First-principles data

Crystal & Space group & System & Theory & Remark & Result \\
\hline
Ga-Zn-O in the amorphous phase (Ga:Zn at. ratio 5:1) & - & Ga atom (bonded to 4 O; 3.01 Å from the defect) at an O vacancy (charge 0; the missing O was bonded to 2 Ga and 1 Zn; nearest metals Ga at 1.6 Å, Ga at 1.7 Å, Zn at 2.6 Å, Ga at 3.0 Å and Ga at 3.3 Å) & HSE06 on r2SCAN geometries & such values missed their lab check; a learned potential made the glass & gallium-71 quadrupolar coupling C_Q 13.6 MHz \\
subsurface interstitial N under the Si-terminated C49-TiSi2(021) surface & - & axes a < c < b, the most weakly bound atom of an adsorbed layer of 4.9 N atoms/nm² (4 per cell), with the others left on the surface, most stable site up to 2.37 Å deep & RPBE on rescaled rev-vdW-DF2 geometries & the same calculation in rev-vdW-DF2 missed its lab check on pure metals; the real surface would probably be partly covered by its own adatoms & energy relative to adsorbed N 0.76 eV \\
hydroxylated anatase TiO2(001), with 4.7 terminal OH per nm² & - & C atom (bonded to 3 H and C) of intact adsorbed MeCHO, coverage 0.78 per nm² & HSE06 ΔSCF on r2SCAN+rVV10 geometries & not checked against measurements; the real surface's full reconstruction is left out; at best metastable, as a reacted form is lower & core-level C 1s binding-energy shift (relative to C bonded to 3 H and C in gaseous MeCHO) -0.20 eV \\
aqueous conversion of [Ca(C6H5O7)(OH)(H2O)3]²⁻ (distorted capped trigonal prismatic, singlet, ligand bound by 1 alcohol OH and 2 carboxyl O, protonated at coordinated alcohol O) to [Ca(C6H5O7)(OH)(H2O)2]²⁻ (octahedral, singlet, ligand bound by 1 alcohol OH and 2 carboxyl O, protonated at coordinated alcohol O) & - & balanced by liquid water; ligand, in any protonation state: citrate & ωB97M-V/SMD//B3LYP-D4 with no outer waters & not checked against measurements & standard Gibbs free energy change at 25 °C 17.8 kJ/mol \\
quartz-type germanium dioxide & - & pair made of an aluminum atom occupying a germanium lattice site and a phosphorus atom occupying a germanium lattice site, charge +1, spin 1/2, about C1 symmetry, nucleus: O with 1 Al at 1.69 Å and 1 Ge at 1.72 Å, 2.73 Å from the atom with the most spin & PBEsol on HSE06 geometries & HSE06, which gave the structure, may spread the hole too far & isotropic ¹⁷O hyperfine constant A_iso -3.54 MHz; uniaxial hyperfine constant b of the oxygen-17 nucleus (A∥ = a + 2b) -19.3 MHz; ¹⁷O quadrupolar coupling constant C_Q -5.14 MHz; Voronoi spin population of the atom 0.127 electrons \\
amorphous In-Zn oxide (In:Zn = 1:2) & - & O atom (bonded to 1 In and 3 Zn; 2.95 Å from the defect) at an O vacancy (charge 0; the missing O was bonded to 1 In and 2 Zn; nearest metals Zn at 1.6 Å, Zn at 1.6 Å, In at 1.9 Å, Zn at 3.3 Å and Zn at 3.4 Å) & LAK on r2SCAN geometries & such values missed their lab check; a learned potential made the glass & NQCC C_Q for ¹⁷O -1.79 MHz \\
reaction Cu(P(CH3)3)(Cp)* → Cu(P(CH3)3)* + (Cp)* on Al/Cu-terminated θ-CuAl2(101) & - & - & harmonic transition-state theory on optB88-vdW//rev-vdW-DF2 & the same calculation in rev-vdW-DF2 missed its lab check on barriers; the saddle has no imaginary mode on a rigid slab & log10 of the backward rate constant in site⁻¹ s⁻¹ at 300 °C and unit coverages 4.7; common logarithm of the reaction probability per molecule striking the surface from the gas at 300 °C 0.0 \\
fluorinated alpha-Al2O3(0001), 10.2 F/nm² & - & ligand transfer F* + In(CH3)3 → CH3* + InF(CH3)2, which hands CH3 to a top Al atom (originally bonded to 2 O and 2 F), 1.37 nm² cell & r2SCAN+rVV10 & the starting site has a lower form & C-Al distance of the newly formed bond in the product 1.91 Å \\
N2H4* → 2 NH2* on F-precovered Mo(321) (10.8 F/nm²) & - & 1.11 nm² cell & RPBE//rev-vdW-DF2 & - & reverse barrier referenced to the products adsorbed separately 2.53 eV; transition-state destabilization relative to the clean surface, both energies referenced to the gas (positive = less stable) 1.42 eV \\
Sn on Hf's site in amorphous Hf41Si11N48 & - & mean over sites & PBEsol on r2SCAN geometries & not checked against measurements; a learned potential made the glass & E_sub (vs. bulk Sn and bulk Hf) 4.21 eV \\
ZrO2 in the antipolar Pbca structure with a cation-site Ce doping level of 6.25% & - & clamped to the polar phase's (001) plane at +2% biaxial strain, in its own lowest orientation, one quasi-random Zr30Ce2O64 cell & PBEsol & not checked against measurements & shortest pseudocubic lattice parameter 4.967 Å; middle pseudocubic lattice parameter 5.179 Å; pseudocubic long-axis length 5.379 Å \\
zinc-blende gallium antimonide & F-43m, No. 216 & oxygen atom occupying an antimony lattice site, net spin 0 μB at charge +1 and 1 μB at charge 0 & HSE06 & one charge is never the lowest (negative U); one vibration describes it poorly; from an extrapolated curve; such barriers missed their lab check, and real ones can be far lower & classical barrier for hole capture at charge state 0 (configuration-coordinate diagram) 0.02 eV \\